compound, system, method, remark, result
bare (100)-oriented copper surface, "ordered monolayer of the carboxylic acid C19H38O2 (R-COOH → RCOO* + ½ H2, R = octadecyl), 3.94 molecules/nm², 1 per cell", r2SCAN+rVV10 on rev-vdW-DF2 geometries, this kind of calculation missed its lab check; such changes were mostly too negative, coating-induced work function change -0.90 eV
hydroxylated α-Al₂O₃(0001) (15.3 bridging OH/nm²), "ordered monolayer of the silanetriol C10H7F17O3Si (O-H* + R-Si(OH)3 → O-Si(OH)2R* + H2O, R = 1H,1H,2H,2H-perfluorodecyl), 2.56 molecules/nm², 1 per cell", rev-vdW-DF2, this kind of calculation missed its lab check; such changes were mostly too negative; the silanes aren't cross-linked, coating-induced vacuum level shift without band bending 0.49 eV
clean (-111) surface of monoclinic HfO₂, "ordered monolayer of the carboxylic acid C13H23F3O2 (R-COOH → RCOO* + H*, R = 12,12,12-trifluorododecyl, H* on a surface anion), 2.29 molecules/nm², 1 per cell", rev-vdW-DF2, this kind of calculation missed its lab check; such changes were mostly too negative, coating-induced vacuum level shift without band bending -1.16 eV